DFT results

We ran r2SCAN+SOC on the (101) face of intermetallic MgPd5Al4 (P4/mmm) (8.9 Å thin film) and found that its density of states within about 0.2 eV of the Fermi energy is 0.369 states/eV per atom.
We ran PET-OMat-S (machine-learned potential) on neutral Va_Bi in In2BiSbTe4 (P2/m) (32-site supercell, all Δμ = 0 relative to the elemental phases) and found that its E_form is 0.6 eV.
When a sheet of InSbS (Cm) (1 layer) is calculated with PBEsol, the CBM effective mass is 0.71 mₑ.
We ran HSE06 on the rubidium lanthanum osmium oxide Rb2LaOsO6 (Fm-3m) and found that its calculated E_g is 0.0 eV.
When N_S (site 2 of 4) in MnSb2S4 (P-1) (substitution level 1/16) is calculated with HSE06 (remark: not the ground state), the net spin magnetisation per cell is 19 μ_B and the maximum site-projected spin moment is 4.477 μ_B.
We ran AM05 on SnGe3Si (P1) and found that its density of states within about 0.4 eV of the Fermi energy is 0.074 states/eV per atom.
When the (001) face of scandium bismuth oxide Sc2BiO (P4/nmm) (8.3 Å thin film) is calculated with HSEsol, the density of states within about 0.2 eV of the Fermi energy is 0.511 states/eV per atom.
We ran HSE06 on the (11-20) face of Sc2CS (P63/mmc) (6.8 Å thin film) and found that its calculated minimum direct band gap is 1.799 eV.